Computed values

r2SCAN+rVV10 gives a superlattice of alternating (111) layers of perovskite SrZrO$_{3}$ and BaZrO$_{3}$ (alternating 3 and 1 cation planes, zero stress) (remark: not checked against measurements) a formation energy relative to 0.75 perovskite SrZrO$_{3}$ + 0.25 perovskite BaZrO$_{3}$ of 45.2 meV per formula unit.